crystal & symmetry & system & theory & mean-field Curie temperature from disordered local moments [K] \\
\hline
Li1 Ni9 O10 & P-1 & transition: Curie & r2SCAN disordered spins & 496 \\